* Mo₆SnSe₈ (R3̄), antimony atom occupying a tin lattice site (Sb_Sn), 1 in every 4 substituted: r2SCAN+SOC (remark: doubtful: it includes the strain energy of another functional's geometry) substitution energy 0.87 eV
* ordered Cd₀.₇₅Zn₀.₂₅O (Pmn2₁), mercury atom occupying a zinc lattice site (Hg_Zn), 1 in every 4 substituted: DFT-PBEsol substitution energy 2.58 eV
* LaCuZnGa2 (I-4m2), Li substituting for Cu, 1 in 5: PET-OMat-S (machine-learned potential) substitution energy -0.05 eV
* Mg₂TiIr₅B₂ (P4/mbm), tantalum atom occupying a titanium lattice site (Ta_Ti), 1 in every 4 substituted: DFT-PBEsol (remark: doubtful) substitution energy 0.67 eV
* ScTi2Ru3 (P4/mmm), Au substituting for Ru (next to 6 Ru and 8 Ti), 1 in 12: r2SCAN+rVV10 (remark: doubtful) substitution energy 0.67 eV
* BaLaO (P4/nmm), gadolinium atom occupying a lanthanum lattice site (Gd_La), 1 in every 8 substituted: DFT-PBEsol substitution energy -0.25 eV
* PH₄I (P4/nmm), antimony atom occupying a phosphorus lattice site (Sb_P), 1 in every 8 substituted: SevenNet-0+D3(BJ) (machine-learned potential) substitution energy 2.66 eV
* hcp Al (P63/mmc), Zn substituting for Al, 1 in 48: DFT-r2SCAN (remark: doubtful) substitution energy 0.13 eV